orthorhombic SrCu2O3 [Cmmm, #65], point defect Hf_Sr, 1 in 6 by PET-OMat-S (machine-learned potential) => energy of substitution -1.3 eV
trigonal ScPd2In2 [P-3m1, #164], (0001) surface plane, 10.9 Å film by PET-OMAD-S (machine-learned potential) => specific surface energy 1.1 J m⁻²
monoclinic Ba2ZnO2Cl2 [C2/m, #12], neutral point defect V_Zn, 28-atom cell by DD-r2SCANH (remark: doubtful) => computed widest gap in the density of states around EF 4.865 eV
Sc2PdGa3 [P63/mmc], neutral H interstitial, 36-atom cell, from the pure elements by r2SCAN => E_form 0.4 eV
cubic MgAg2In [Fm-3m, #225] by MS-B86bl => N(E) within ~0.2 eV of EF 0.204 states/eV per atom, average Fermi velocity 14.23 10⁵ m/s
orthorhombic Ti3W4 [Fmm2, #42], (100) surface plane, 7.9 Å film by r2SCAN => specific surface energy 3.0 J m⁻²
In2CrMnO6 [P1], neutral O vacancy (site 1 of 6), 30-atom cell, from the pure elements by r2SCAN => E_form 4.5 eV
tetragonal Mg4GaSn [P4/mmm, #123], (101) surface plane, 3.8 Å film by r2SCAN => average distance from each atom to its closest neighbor 2.750 angstrom, distance between the top and bottom atomic planes of the slab 1.520 angstrom, min. internuclear distance 2.716 angstrom